DFT results

According to constrained RPA (on r2SCAN's bands without spin), NeVOF₂ (#99) (bands: r2scan) has an on-site Coulomb repulsion U in the frontier d bands from constrained RPA of 6.2 eV, an on-site exchange interaction J of the frontier d bands in the constrained random-phase approximation of 0.44 eV, a cRPA U/W ratio of the frontier d bands of 1.14 and an energy needed to transfer an electron from one ion to another, normalized by its orbitals' broadening from hopping of 4.29.